At the ωB97X-D3(BJ) level, the MoI4 + BCl3 → MoClI3 + BCl2I TS (ligand exchange, gas phase) (on the triplet potential energy surface, elementary step 2 of 2) shows a boron–iodine distance for the bond that the reaction forms of 2.19 Å and a B–I Mayer BO (bond made in the reaction) of 0.99.